First-principles data

compound  symmetry  system  functional  result
Ti4NiGaN2  P-6m2  -1.5% uniaxial strain along [1-100]  r2SCAN  mean ε_trans 0.435 %
F6 Pt1 Zn1  R-3, no. 148  -  PBEsol  bulk modulus B0 37 GPa